Computed values

Measurements on unstrained BaTiO3 (P4mm) find a smallest direct gap of 3.05 eV (298 K, optical absorption). rhombohedral BaTiO₃ (uniaxial strain ∥ [112̄0]: +0.5%) was studied in HSE06, where its theoretical direct band gap equals 4.108 eV.
monoclinic In₂C₃N₆ (C2/m) was studied in rVV10, where its theoretical direct band gap equals 1.394 eV.
trigonal In₄Ga₂P₅As (P3m1) was studied in HSE06, where its theoretical direct band gap equals 0.873 eV and its harmonic average of the effective mass of holes over crystal directions equals 0.217 m_e.
Within DSH, B2PAs (P-4m2) (-3.6% uniaxial strain along [100]) is found to have a theoretical direct band gap of 1.597 eV.
monoclinic C₂H₃AgClN (P2₁/m) (under 6 GPa) was studied in HSE06+D3(BJ), where its theoretical direct band gap equals 4.068 eV.
Within HSE06, monoclinic InAl₇N₅AsP₂ (Pm) is found to have a theoretical direct band gap of 0.342 eV.
CsRbCaCl4 (I4mm) (+2.4% biaxial strain in the (001) plane) was studied in PBEsol, where its theoretical direct band gap equals 5.018 eV.
Within RS-DDH+SOC, Ag2GeTeO6 (R3) is found to have a theoretical direct band gap of 2.667 eV.
hexagonal KICl₂ (P6₃/mmc) was studied in AM05, where its theoretical direct band gap equals 1.976 eV.
MgZnSSe (P-4m2) (+1% biaxial strain in the (001) plane) was studied in PBEsol, where its theoretical direct band gap equals 2.027 eV.
Within r2SCAN, rocksaline MgMoN₂ is found to have a theoretical direct band gap of 1.771 eV.
monoclinic Hf₂SnSSe₅ (Cm) (uniaxial strain ∥ [010]: +1%) was studied in HSE06+D3(BJ), where its theoretical direct band gap equals 0.829 eV, its elastic strain energy equals 0.818 meV atom⁻¹ and its uniaxial stress (tension positive) equals 1.081 GPa.